DFT results

1. Hf2Mo3Pt [R-3m], on the lattice of Hf2Ta3Pt: HSEsol minimum optical phonon frequency ω<sub>min</sub> at the Γ point (imaginary modes negative) 56.82 1/cm
2. Mn<sub>3</sub>Ni [Pm-3m]: MEAM (force field) minimum optical phonon frequency ω<sub>min</sub> at the Γ point (imaginary modes negative) 162.7 1/cm